First-principles data

[r²SCAN+SOC] Rh8Sn (#139): formation energy = -0.1 eV per atom
[mBEEF] KAgF5 (#12) (remark: doubtful: it includes the strain energy of another functional's geometry): formation energy = -1.7 eV per atom